Calculated properties

Compound; Space group; System; Functional; Remark; Result
SrIr2Si2; -; (100) film, about 8 Å thick (on the ordered crystal's own axes), with Co for the outermost Ir; HISS; -; density of states within about 0.2 eV of the Fermi energy 0.458 states/eV per atom
LiRuBi2O6; P21/c; -; MGGAC; not the ground state; largest on-site spin moment 2.045 μ_B
ordered In0.5Ga0.5N; Pmc21; (010) surface, 11.6 Å thin film; r2SCAN; -; surface energy per unit area 1.59 J m⁻²
Ca3Cu4Si2; C2/m; (010) surface, 4.0 Å thin film; r2SCAN; -; work function Φ 3.04 eV
KHgC3N3S3; P21/m; -; HSE06; -; "calculated largest Eg near the Fermi energy 3.277 eV; calculated gap between the highest occupied and lowest unoccupied levels 3.277 eV"
Ag3Al; C2/c; (001) surface, 9.4 Å film; EAM (force field); -; surface energy per unit area 0.94 J m⁻²
Cs2BrClF2; I4mm; neutral antisite chlorine on the bromine sublattice (Cl_{Br}), 30-site supercell; DD-r2SCANH; -; "calculated largest Eg near the Fermi energy 6.501 eV; calculated gap between the highest occupied and lowest unoccupied levels 6.501 eV"
W6Mo; I4/mmm; (100) surface, 7.9 Å thin film; HSE06; doubtful: the cells may differ in a second way, such as a distortion that only some of them made, so their differences needn't come from the stated change; work function Φ 4.07 eV
Bi3SbO2S4; Cm; -; DD-r2SCANH; -; calculated band gap Eg 2.11 eV
Cs2VOF5; I4mm; (100) surface, 9.3 Å thin film; PBEsol; -; electron affinity χ 4.90 eV
PbP2O6; P21/c; neutral missing phosphorus atom (V_{P}) (site 1 of 4), 72-site supercell; PBEsol; -; calculated gap between the highest occupied and lowest unoccupied levels 0.848 eV
MnRh2Ga; Fm-3m; -; HSE06; -; calculated band gap Eg 0.00 eV
L12 TiPt3; Pm-3m; substitutional lutetium impurity at the titanium site (Lu_{Ti}), substituted fraction x = 1/8; r2SCAN+SOC; doubtful; density of states within about 0.4 eV of the Fermi energy 0.444 states/eV per atom
Bi3InS6; Cm; substitutional antimony impurity at the bismuth site (Sb_{Bi}) (site 3 of 3), substituted fraction x = 1/9; TPSS; -; "calculated largest Eg near the Fermi energy 0.908 eV; calculated gap between the highest occupied and lowest unoccupied levels 0.908 eV"
HgZn4SeTe4; R3m; (11-20) surface, 8.6 Å thin film; r2SCAN; -; valence band maximum below the vacuum level 5.47 eV
Na2Li2ZrO4; C2/m; -; N12-SX; -; "calculated largest Eg near the Fermi energy 5.176 eV; calculated gap between the highest occupied and lowest unoccupied levels 5.176 eV"
TiVO3; R32; neutral antisite titanium on the vanadium sublattice (Ti_{V}), 40-site supercell; LDA; -; calculated gap between the highest occupied and lowest unoccupied levels 0.000 eV
Ca5MgTe6; C2/m; -; r2SCAN; -; directionally averaged hole effective mass (harmonic mean) 0.351 m_e
InAlGa2P2Sb2; P1; -; r2SCAN; -; "D_calc 4.758 g/cm^3; mean nearest-neighbor separation 2.471 Å; a-axis length 5.910 Å; lattice parameter b 5.923 Å; length of lattice vector c 7.165 Å; avg. distance from Ga to its 4 NNs 2.517 Å"
Ca2Pd3Au; R-3m; neutral missing calcium atom (V_{Ca}), 24-atom cell, chemical potentials of the pure elements; LDA; doubtful: it includes the strain energy of another functional's geometry; E_f 2.72 eV
Ca2CdAsSb; Cmc21; -; WC; doubtful: it includes the strain energy of another functional's geometry; formation energy per atom -0.93 eV per atom
HfNi2As2; P-3m1; substitutional platinum impurity at the nickel site (Pt_{Ni}), substituted fraction x = 1/12; r2SCAN; -; "a-axis length 3.966 Å; length of lattice vector c 5.892 Å; mean dopant-site bond length (CN = 4) 2.455 Å; relative variation of the volume per atom 1.464 %"
La2Cu7AgSi4; Cm; -; PET-OMAD-S (machine-learned potential); -; "isotropic shear modulus μ (Hill approximation) 52.16 GPa; Young's modulus (Voigt–Reuss–Hill average) 135.6 GPa; ω_max(Γ) of the simulation cell 352.8 1/cm; formation energy referenced to the Cmmm phases of LaAg4Si2 and LaCu4Si2 1.984 meV atom⁻¹; Poisson's ratio (Hill) 0.299; aggregate compressional wave velocity VP 5.021 km/s"
HfZr2MoN4; P3m1; Ti substituting for Hf, 1 in 4; r2SCAN; doubtful; substitutional energy -0.05 eV